Within GW (G0W0 from r2SCAN), cubic AlVO4 (space group F-43m) is found to have a theoretical maximum gap around the Fermi energy of 6.543 eV and a theoretical ε(lowest unoccupied) − ε(highest occupied) of 6.543 eV.

Within HISS, a F_Cl center in triclinic LuWO4Cl (space group P-1) (1 of 4 replaced) is found to have a theoretical maximum gap around the Fermi energy of 5.448 eV and a theoretical ε(lowest unoccupied) − ε(highest occupied) of 5.448 eV.

tetragonal Mn2FeRuNi2Ga2 (space group P-4m2) was studied in HSE06, where its magnetic moment equals 1.52 μB per atom.

Within HSE06, a neutral V_La center (next to 3 Bi and 3 Te) in rhombohedral La8Bi3Te4Se (space group R-3m) (32-atom cell, μ_i = μ_i(pure element)) (remark: doubtful: it includes the strain energy of another functional's geometry) is found to have a defect formation energy of 2.41 eV.